With r2SCAN+rVV10, we obtain for an antipolar Pbca HfO2 (210) slab in vacuum (3 cation layers) (indexed with a = 10.0 Å, b = 5.2 Å, c = 5.0 Å, no adsorbates) (remark: not checked against measurements; it may have no barrier to the lower form; only metastable) a tensile (+) or compressive (−) surface stress along the cell's 5.04 Å axis of -1.82 N/m, a surface stress component perpendicular to the 5.04 Å axis (positive in tension) of 3.97 N/m and a surface shear stress magnitude along the 5.04 Å cell vector of 0.00 N/m.